| Crystal | System | Functional | Remark | Result |
|---|---|---|---|---|
| hydroxylated MgO(111), with 13.1 bridging OH per nm², after replacing 9.8 OH per nm² by Br | 0.92 nm² cell | r2SCAN+rVV10 | a rebuilt layer, which a real surface needn't reach | mean Bader charge before the modification, lifted surface Mg bonded to 4 Br of the added atoms 1.75 e; average Bader charge after modification on lifted surface Mg bonded to 4 added Br 1.69 e |
| initially bare Ge(100), with buckled dimers (p(2×2)), after adsorbing 3.1 S per nm² | 1.28 nm² cell | r2SCAN+rVV10 | a rebuilt layer, which a real surface needn't reach | mean net atomic charge (Bader) before modification, surface Ge that gains 2 added S neighbours 0.07 e; q_Ge from Bader analysis, averaged over surface Ge with 2 bonded added S, after modification 0.67 e; initial mean bond distance to back-bonded Ge neighbors, intact bonds, for surface Ge that takes up 2 added S 2.484 Å; average length of the unbroken Ge–Ge back bonds after surface modification, for surface Ge atoms with 2 added S attached 2.447 Å |
| surface formed by adsorbing HBr on bare rutile GeO₂(110) at an areal density of 2.8 nm⁻² | A = 1.07 nm² per surface cell | r2SCAN+rVV10 | sensitive to the slab's thickness | mean net atomic charge (Bader) before modification, surface Ge that gains 1 added Br neighbours 2.53 e; q_Ge from Bader analysis, averaged over surface Ge with 1 bonded added Br, after modification 2.40 e; ⟨d(Ge–O)⟩ of the intact back bonds before modification for surface Ge bonded to 1 of the added Br atoms 1.852 Å; post-modification average Ge–O back-bond distance (unbroken bonds) at surface Ge sites with 1 added Br 1.921 Å |
| Cl adsorbed on clean Pd(100), coverage 6.6 nm⁻² | A = 1.21 nm² per surface cell | r2SCAN+rVV10 | its electronic state is in doubt; r2SCAN+rVV10's magnetism here may be an artefact | mean net atomic charge (Bader) before modification, surface Pd that gains 2 added Cl neighbours -0.03 e; q_Pd from Bader analysis, averaged over surface Pd with 2 bonded added Cl, after modification 0.20 e; initial mean bond distance to back-bonded Pd neighbors, intact bonds, for surface Pd that takes up 2 added Cl 2.745 Å; average length of the unbroken Pd–Pd back bonds after surface modification, for surface Pd atoms with 2 added Cl attached 2.755 Å |